{"compound": "amorphous 1:4:1 indium-gallium-zinc oxide", "system": "metal with a share of the trapped electrons at an O vacancy holding one H (charge -1; with two electrons trapped on metals)", "method": "r2SCAN meta-GGA", "remark": "such values missed their lab check; a learned potential made the glass; some sites may ionize in a larger cell; some sites include a lasting rearrangement of the glass; most sites are probably less stable than at charge +1", "magnitude of the ⁶⁷Zn quadrupole coupling constant C_Q, averaged over 4 sites where the metal is Zn [MHz]": 21.4, "⁶⁷Zn NMR quadrupolar coupling magnitude abs(C_Q), lowest of 4 Zn sites [MHz]": 12.1, "⁶⁷Zn C_Q magnitude (max of 4 Zn sites) [MHz]": 36.2, "⁶⁷Zn NQCC (C_Q) magnitude scatter (1σ, N = 4 Zn sites) [MHz]": 11.6, "⁷¹Ga nuclear quadrupole coupling constant C_Q (mean absolute value, 31 sites with Ga in that position) [MHz]": 24.5, "minimum magnitude of C_Q(⁷¹Ga) over 31 such Ga sites [MHz]": 8.0}